reaction Ru(C6H6)* + O* → Ru* + cyclo[CH(O)CHCHCHCHCH]* on Ru(10-15)
functional: rev-vdW-DF2
remark: this method missed its lab check; the saddle is only one stage's, and another may be higher; DFT didn't follow the whole path
E$_{act}$ vs. separately adsorbed reactants: 2.28 eV

reaction N$_2$H$_4$* + F* → NH$_2$NH* + HF* on the Rh(111) surface
functional: rev-vdW-DF2
remark: this method missed its lab check; a lower minimum lies just before the saddle
E$_{act}$ vs. separately adsorbed reactants: 0.03 eV

reaction Mo((CH3)3CN)2(N(CH3)2)2* + H* → Mo((CH3)3CN)2(N(CH3)2)* + HN(CH3)2* on Mo(321)
functional: rev-vdW-DF2
remark: this method missed its lab check; only an estimate, as no saddle converged
E$_{act}$ vs. separately adsorbed reactants: 1.45 eV

the reaction CH2CHCHCH2* + O* → CH2CHCCH2* + OH* on Ir(211)
functional: rev-vdW-DF2
remark: this method missed its lab check
E$_{act}$ vs. separately adsorbed reactants: 2.16 eV

reaction Al(C2H5)3Cl* + Ti(N(CH3)2)2Cl* → Ti(N(CH3)2)2(C2H5)Cl* + Al(C2H5)2Cl* on Al-terminated γ-TiAl(110)
functional: optB88-vdW//rev-vdW-DF2
remark: the same calculation in rev-vdW-DF2 missed its lab check; DFT didn't follow the whole path
E$_{act}$ vs. separately adsorbed reactants: 1.21 eV